DFT results

- W₂Se₃Te, two-dimensional structure: HSE06@PBE calculated direct band gap 1.888 eV
- rhombohedral In₂Ga₂P₃As in No. 160: GGA-PBEsol cell length a 4.033 Å, unit-cell parameter c 39.80 Å, mass per unit volume 4.771 g/cm³, average nearest-neighbor distance 2.436 Å, shortest As nearest-neighbour distance 2.437 Å, longest center-to-vertex distance in the As coordination polyhedron 2.554 Å
- tetragonal PbAl₂HfO₆ in No. 123: WC (remark: doubtful: it includes the strain energy of another functional's geometry) ΔH_f -2.55 eV/atom
- tetragonal AuInO₂ in No. 99: PBE+D3 density of states N(E) averaged over approximately E_F ± 0.2 eV 0.601 states/eV per atom, average Fermi velocity 2.245 10⁵ m/s
- rhombohedral Hf₅B₄N in No. 166: MACE-MPA-0 (machine-learned potential) ΔH_f -0.72 eV/atom
- tetragonal LiVF₄ in No. 109, (100) plane strained biaxially by +3.6%, remaining dimensions unchanged: GGA-PBEsol maximum local spin moment 1.503 Bohr magnetons, strain energy per atom 12.05 meV per atom, average in-plane normal stress (+ tensile, − compressive) 4.590 GPa
- monoclinic ScVCl₈ in No. 3, lattice fixed to that of ScNbCl₈: GGA-PBE calculated direct band gap 0.504 eV
- GaTe (gallium telluride), two-dimensional structure: GGA-PBE calculated direct band gap 1.677 eV